Task: estimate the DD-PBE0 on HSE06 geometries result for a fluorine–hydrogen defect pair (F_O–H_i) in α-quartz GeO2 in P3121 (charge +1, spin 1/2, about C1 symmetry, nucleus: Ge with 3 O at 1.76 to 1.94 Å, part of the defect and with the most spin) (remark: this charge is never the stable one).
Answer: ⁷³Ge quadrupolar coupling constant -70.6 MHz and net unpaired spin inside the atomic Voronoi polyhedron 0.489 electrons

Task: estimate the rev-vdW-DF2 result for (1,3-cyclohexadiene)(methylcyclopentadienyl)iridium adsorbed on bare Cu(111) (coverage 0.67 per nm², intact) (remark: partly dissociated, with a bond stretched by over 18%).
Answer: shortest bond from adsorbate Ir to surface Cu 2.48 Å

Task: estimate the r2SCAN-D4//ωB97X-D3(BJ) result for the gas-phase metathesis RhCl3 + Al(N(CH3)2)3 → Rh(N(CH3)2)Cl2 + Al(N(CH3)2)2Cl (remark: not checked against measurements; a ground state's spin is unsure; spin-contaminated).
Answer: TS enthalpy at 298 K relative to separated reactants (singlet pathway, step 2 of 2) -168.8 kJ/mol

Q: What does RPBE//rev-vdW-DF2 give for the CCCC adsorbate on the Al/Ru-terminated RuAl(110) facet (remark: the same calculation in rev-vdW-DF2 missed its lab check)?
A: The E_f (vs. CH4(g), H2(g)) is 7.35 eV.

Q: What does r2SCAN on HSE06 geometries give for a nitrogen–vacancy defect pair (N_O–V_Al) in θ-Al2O3 (charge -2, spin 1, on the Al site with 4 O at a mean 1.77 Å and the O site with 3 Al at a mean 1.83 Å, about Cs symmetry, nucleus: O with 4 Al at 1.80 to 2.03 Å, 2.68 Å from the atom with the most spin, mean of 2 alike)?
A: The ¹⁷O quadrupole coupling constant is -0.93 MHz and the net unpaired spin inside the atomic Voronoi polyhedron is 0.025 electrons.

Q: What does LAK on r2SCAN geometries give for an In atom (bonded to 6 O at 2.11 to 2.38 Å) (the lower in coupling of 2 such) in amorphous In-Ga-Zn oxide (In:Ga:Zn = 1:2:1) (defect-free, quenched sample 7) (remark: such values missed their lab check, which had only other elements; a learned potential made the glass)?
A: The ¹¹⁵In NQCC (C_Q) is 138 MHz.

Q: What does ωB97X-D3(BJ) give for gas-phase ligand exchange between MoH2(O)Cl2 and SiH4 to form MoH3(O)Cl and SiH3Cl?
A: The r(Si–Cl) for the bond formed in the second product is 2.05 Å, the Mayer bond order of the new Si-Cl bond in the second product is 1.13 and the charge on the silicon centre in the second product by Hirshfeld partitioning is 0.34 e.

Q: What does PBEsol on r2SCAN geometries give for dissolved Ru in IrSi in Pnma (rich limits set by the pure elements or spontaneous vacancies, ignoring other compounds) (remark: the same calculation in r2SCAN missed its lab check; this route is in doubt)?
A: The activation energy for Ir-vacancy-mediated diffusion at equilibrium under Ir-rich conditions, referenced to the most stable site is 4.72 eV and the activation energy for Ir-vacancy-mediated diffusion at equilibrium under Si-rich conditions, referenced to the most stable site is 3.26 eV.